Ba2F2BrCl [P4mm], 1 + 1 superlattice
functional: PBE+SOC
volume per atom: 25.3 A^3/atom

ZrSSe, freestanding sheet
functional: PBE+D3(BJ)
a-axis length: 3.702 Å
nearest-neighbor distance averaged over all atoms: 2.604 Å
thickness between the outermost atoms: 3.050 Å

PbSnTeSe [P4/mmm]
functional: DFT (r2SCAN)
ρ: 7.107 g cm⁻³
nearest-neighbor distance averaged over all atoms: 3.139 Å
a-axis length: 4.439 Å
cell length c: 6.314 Å
mean Te–neighbor distance (6 nearest neighbors): 3.145 Å

LaNiC2 (lanthanum nickel carbide) [Amm2]
functional: DFT-PBE
density of states within about 0.4 eV of the Fermi energy: 0.445 states/eV per atom

C15 CaAl2
functional: DFT (r2SCAN)
a-axis length: 7.980 Å
ρ: 2.458 g cm⁻³
nearest-neighbor distance averaged over all atoms: 2.984 Å
mean Al–neighbor distance (6 nearest neighbors): 2.821 Å
experiment: a = 8.035 Å (MgCu2 type), density 2.405 g/cm³ (X-ray density)

Pt3PdSi2Ge2 [Pm], 1 + 1 superlattice
functional: AM05
computed band gap Eg: 0.00 eV

ErThAu2 [Pmma], 1 + 1 superlattice
functional: DFT (r2SCAN)
remark: doubtful: it includes the strain energy of another functional's geometry
enthalpy of formation: -0.82 eV/atom

Al2Ga2SbAs3 [P3m1], 2 + 2 superlattice
functional: DFT (r2SCAN)
enthalpy of formation: -0.44 eV/atom